We ran r2SCAN+rVV10 on a ZnH2O(11-21) slab (space group P3m1) and found that its surface energy is 0.46 J/m2.

We ran DFT (r2SCAN) on a Hf6Ge11(02-1) slab (space group P1) and found that its surface energy is 1.33 J/m2.

We ran r2SCAN+rVV10 on the (116) surface of Pd3Pb3Bi4 (space group I4/m) and found that its surface energy is 0.68 J/m2.

We ran DFT (r2SCAN) on a Sn7Al16ZnO32(201) slab (space group Pm) (remark: may be polar) and found that its surface energy is 1.24 J/m2.